{"formula": "SnNb2O6", "sg": "C2/c", "case": "Ta substituting for Nb, 1 in 8", "xc": "hybrid DFT (HSE06)", "lattice parameter a [Å]": 17.16, "b lattice parameter [Å]": 4.873, "c-axis lattice parameter [Å]": 5.586, "mean dopant–neighbour distance over the 6 closest atoms [Å]": 2.000, "atomic volume change ΔΩ/Ω0 [%]": -0.028}
{"formula": "Pb4 S3 Se1(010) slab", "sg": "P21/m", "case": "4.2 Å film", "xc": "DFT (PBEsol)", "electron affinity (EA) [eV]": 3.2}
{"formula": "Au1 Nb3", "sg": "P4/mmm", "xc": "hybrid DFT (HSE06)", "mean density of states in a window of roughly ±0.4 eV centred on EF [states/eV per atom]": 0.744}
{"formula": "Cu2Sb-type manganese aluminum germanide", "case": "bismuth-on-germanium substitution, 1 in 8", "xc": "r2SCAN+rVV10", "mean density of states in a window of roughly ±0.4 eV centred on EF [states/eV per atom]": 0.358, "spin polarisation in the vicinity of the Fermi level [%]": 20.58, "net spin magnetisation per cell [Bohr magnetons]": 20.3, "largest atomic spin magnetic moment [Bohr magnetons]": 3.015}
{"formula": "wurtsalt ZnZrN2(11-20) slab", "sg": "P3m1", "case": "9.8 Å film", "xc": "DFT-LDA", "electron affinity (EA) [eV]": 2.6}
{"formula": "Ge1 Sc3 Te2(001) slab", "sg": "Fddd", "case": "18.0 Å film", "xc": "DFT (PBEsol)", "workfunction [eV]": 3.8}
{"formula": "Ge1 Pt4 Si3 Ti4", "sg": "R3m", "case": "neutral titanium-site vacancy (site 1 of 4), 36-atom cell", "xc": "DFT (PBEsol)", "remark": "doubtful", "net spin magnetisation per cell [Bohr magnetons]": 0.134, "largest atomic spin magnetic moment [Bohr magnetons]": 0.011}
{"formula": "Ag1 Al5", "sg": "P3m1", "case": "indium-on-aluminum substitution (site 6 of 10), 1 in 40", "xc": "DFT (PBEsol)", "substitution energy [eV]": 0.7}
{"formula": "Mg2 Se1 Te1(110) slab", "sg": "I-42d", "case": "4.4 Å film", "xc": "HISS", "VBM depth below vacuum [eV]": 7.0}
{"formula": "FePd5", "case": "(010) film, about 11 Å thick, with Pt for the outermost Pd", "xc": "DFT (PBEsol)", "spin polarisation in the vicinity of the Fermi level [%]": -20.68, "largest atomic spin magnetic moment [Bohr magnetons]": 3.325}
{"formula": "Al2 Ga3 N1 P4", "case": "thin film exposing the (010) face, about 8 Å thick (on the ordered crystal's own axes), with As for the outermost P", "xc": "hybrid DFT (HSE06)", "calculated direct band gap [eV]": 2.292}
{"formula": "orthorhombic yttrium orthoaluminate", "case": "tantalum-on-yttrium substitution, 1 in 8", "xc": "hybrid DFT (HSE06)", "substitution energy [eV]": 6.6}